r²SCAN molecular dynamics run on WS₂ monolayer, one impact of a neutral 25 eV Ar atom, incident along the normal, on a line that passes 1.08 Å from S at the top and 1.12 Å from W 1.6 Å below the top, slab at 0 K, depths below the host's highest atom, negative above it (remark: one trajectory, not a mean) finished: E_kin,proj(t = 67.4 fs) = 1.86 eV, E_kin,proj(t = 85.5 fs) = 3.60 eV, E_kin,proj(t = 100.3 fs) = 4.51 eV, E_kin,proj(t = 127 fs) = 5.19 eV, E_kin,proj(t = 140 fs) = 5.23 eV
r²SCAN molecular dynamics run on bare Si(100), with buckled dimers (p(2×2)), one impact of a neutral 50 eV Xe atom, incident along the normal, on a line that passes 1.79 Å from Si at the top and 0.84 Å from Si 1.4 Å below the top, slab at 0 K, depths below the host's highest atom, negative above it (remark: one trajectory, not a mean) finished: E_kin,proj(t = 1.3 fs) = 50.01 eV, E_kin,proj(t = 8.9 fs) = 49.92 eV, E_kin,proj(t = 16.5 fs) = 49.53 eV, E_kin,proj(t = 24.1 fs) = 48.31 eV, E_kin,proj(t = 31.9 fs) = 45.44 eV, E_kin,proj(t = 40.1 fs) = 40.09 eV
r²SCAN molecular dynamics run on bare Si0.5Ge0.5(100), with buckled dimers (p(2×2)), one impact of a neutral 50 eV Ar atom, incident along the normal, aimed at a point 0.1 Å from the highest atom, which is Ge, on a line that passes 0.09 Å from Ge at the top and 1.84 Å from Ge 1.7 Å below the top, slab at 0 K, depths below the host's highest atom, negative above it (remark: one trajectory, not a mean) finished: E_kin,proj(t = 0.8 fs) = 49.99 eV, E_kin,proj(t = 5 fs) = 49.87 eV, E_kin,proj(t = 9.2 fs) = 49.09 eV, E_kin,proj(t = 13.5 fs) = 45.45 eV, E_kin,proj(t = 18.2 fs) = 21.21 eV, E_kin,proj(t = 19.3 fs) = 10.46 eV
r²SCAN molecular dynamics run on bare monoclinic HfO2(-111), one impact of a neutral 5 eV Cl atom, incident along the normal, on a line that passes 0.80 Å from O 1.2 Å below the top and 1.59 Å from Hf 1.2 Å below the top, slab at 0 K, depths below the host's highest atom, negative above it (remark: the total energy wasn't well conserved; one trajectory, not a mean) finished: E_kin,proj(t = 1.3 fs) = 5.16 eV, E_kin,proj(t = 13.1 fs) = 5.34 eV, E_kin,proj(t = 24.7 fs) = 5.58 eV, E_kin,proj(t = 36.2 fs) = 5.15 eV, E_kin,proj(t = 52.1 fs) = 1.64 eV, E_kin,proj(t = 59.9 fs) = 0.31 eV